gaseous Al2(NEt2)2(tBu)2Cl2, from the crystal with space group P-1, 1 formula unit per primitive cell, hypothetical packing copied from the Ga analogue | rev-vdW-DF2 | dipole moment 0.00 D | mean Al-Cl bond length 2.170 Å | mean Al-C bond length 2.001 Å | mean Al-N bond length 1.983 Å
S/2H-MoS₂ (adatom on a free-standing monolayer, εxx = εyy = +4%) | HSE06 hybrid DFT | most stable charge with Fermi level in mid gap 0.00 e | only stable charge 0.00 e
cubic ruthenium monoaluminide (No. 221), relaxed [100] tensile loading at a fixed hydrostatic pressure of 8 GPa, with the pressurized crystal as the stress and strain reference | r2SCAN meta-GGA | transverse strain (perpendicular to the load and to [010], at 1% tensile strain) -0.3 % | transverse strain (perpendicular to the load and to [010], at 2.5% tensile strain) -0.8 % | transverse strain (perpendicular to the load and to [010], at 5% tensile strain) -1.5 % | transverse strain (perpendicular to the load and to [010], at 7.5% tensile strain) -2.2 % | transverse strain (perpendicular to the load and to [010], at 10% tensile strain) -2.9 % | transverse strain (perpendicular to the load and to [010], at 12.5% tensile strain) -3.5 %
gaseous AlHEt, name: ethylhydridoaluminium | ωB97X-D3(BJ) | Al-H distance (center to ligand) 1.607 Å | Al-C distance (center to ligand) 1.971 Å | C-Al-H angle 117 degrees
Ir(111) with a quarter monolayer of O adsorbed at fcc hollows in a (2×2) pattern, reacted SiHCl3 (split into Cl2Si (on Ir and O), H (on O) and Cl (on Ir)), areal coverage of 0.98 per square nanometer | r2SCAN on r2SCAN+rVV10 geometries (remark: other products may be lower) | work function with the adsorbate 5.67 eV
TiN(100) (clean surface), bis(cyclopentadienyl)dihydridomolybdenum adsorbed on a full inhibitor layer of acetylacetone (enol) (bound by Hacac → C5H7O2* + ½ H2; 3.4 per nm²), less one molecule per cell,, cell footprint 1.78 nm² | rev-vdW-DF2//r2SCAN+rVV10 (remark: not checked against measurements) | molecular adsorption energy (negative if bound) -0.44 eV
amorphous InGaZnO4 of low density (4.75 g/cm³), O atom (neighbours Ga at 1.83 Å (which has 3 O), In at 2.13 Å (5 O), In at 2.15 Å (6 O); 2.91 Å from the defect) at an O vacancy (charge +1; the missing O was bonded to 2 Ga and 1 Zn; nearest metals Ga at 1.7 Å, Ga at 1.9 Å, Zn at 2.3 Å, Ga at 3.6 Å and In at 3.8 Å) | r2SCAN meta-GGA (remark: a learned potential made the glass; this form is never the stable one in HSE06) | net s spin on the atom (in its PAW sphere) 0.004 electrons | net p spin on the atom (in its PAW sphere) 0.062 electrons
cubic BAs (F-43m), P on B's site, neutral | HSE06 (partly with r2SCAN force constants) + T-matrix and Boltzmann transport (remark: the same calculation in r2SCAN missed its lab check; rough, as its electronic state depends on the k-points; the force constants are rough) | lattice thermal conductivity at 300 K (1e17 defects/cm³) 1580 W/(m K) | lattice thermal conductivity at 300 K (1e18 defects/cm³) 1260 W/(m K) | lattice thermal conductivity at 300 K (1e19 defects/cm³) 480 W/(m K) | lattice thermal conductivity at 300 K (1e20 defects/cm³) 99.8 W/(m K)